First-principles data

Q: What does r2SCAN meta-GGA give for Ga4PdRh5 [No. 123]?
A: The real part ε1 of the complex permittivity for 633 nm light is -1.9 and the imaginary part of the dielectric function at 633 nm is 19.